Crystal, Symmetry, Method, Superconducting T_c within the isotropic approximation to Eliashberg theory [K], measured
tetragonal LiSn, "P4/mmm, No. 123", isotropic Eliashberg theory in PBEsol, 1.4, -
tetragonal LaCoSiH, "P4/nmm, No. 129", isotropic Eliashberg theory in PBEsol, 0.3, -
tetragonal Hf4MoPd, "P4/mmm, No. 123", isotropic Eliashberg theory in PBEsol, 7.1, -
trigonal LaCuSnH, "P-3m1, No. 164", isotropic Eliashberg theory in PBEsol, 0.1, -
orthorhombic Pd4BiAs3, "Imm2, No. 44", isotropic Eliashberg theory in PBEsol, 0.6, -
tetragonal Lu2RhIr, "P4/mmm, No. 123", isotropic Eliashberg theory in PBEsol, 0.0, -
orthorhombic LaPb2, "Cmmm, No. 65", isotropic Eliashberg theory in PBEsol, 0.4, -
tetragonal Au2BeGaPb, "P4/nmm, No. 129", isotropic Eliashberg theory in PBEsol, 4.6, -
tetragonal LaPtSi3, "I4mm, No. 107", isotropic Eliashberg theory in r²SCAN, 0.3, -
BaPtIn2, Cmcm, isotropic Eliashberg theory in PBEsol, 0.0, -
hexagonal PtAg, "P-6m2, No. 187", isotropic Eliashberg theory in PBEsol, 0.0, -
hexagonal CaBeSi, "P-6m2, No. 187", isotropic Eliashberg theory in PBEsol, 0.3, -
rhombohedral AuSb3, "R-3m, No. 166", isotropic Eliashberg theory in PBEsol, 4.0, "Au0.25Sb0.75 (alloy, simple cubic, Pm-3m): superconducting temperature 6.7 K (metastable, splat-cooled)"
orthorhombic Hf3Nb3H, "Pmm2, No. 25", isotropic Eliashberg theory in PBEsol, 10.5, -
rhombohedral Lu4Se3S, "R-3m, No. 166", isotropic Eliashberg theory in r²SCAN, 1.9, -
ZrTiAs, I4/mmm, isotropic Eliashberg theory in PBEsol, 0.0, -